At the r2SCAN molecular dynamics level, the recoil ejection of Cu from the surface of clean Cu(111) surface after addition of 9.1 H/nm² (Cu kicked along the outward surface normal with 5.27 eV, bonded by 9 Cu-Cu and 2 Cu-H bonds, 0.93 Å beneath the topmost atom, 0.66 nm² supercell, T = 0 K, single trajectory) shows an upward displacement of the Cu atom at 132.79 fs of 3.52 angstrom and an upward displacement of the Cu atom at 178.99 fs of 4.00 angstrom.